Computed values

InAl2 (P-3m1), Ga substituting for Al, 1 in 18 | PET-OMAD-S (machine-learned potential) | substitutional energy: -0.1 eV
Hg$_{2}$LaZn (Fm$\bar{3}$m, cubic), Cd$_{\mathrm{Zn}}$, substituted fraction x = 1/8 | PET-OMat-S (machine-learned potential) | substitutional energy: -0.3 eV
In$_{3}$Ir$_{2}$TiZr$_{2}$ (Amm2, orthorhombic), Nb$_{\mathrm{Zr}}$, substituted fraction x = 1/6 | r²SCAN | substitutional energy: 1.2 eV
CN$_{5}$Nb$_{2}$Ti$_{4}$ (C2/m, monoclinic), Cl$_{\mathrm{N}}$ (site 3 of 3), substituted fraction x = 1/15 | r²SCAN | substitutional energy: 3.7 eV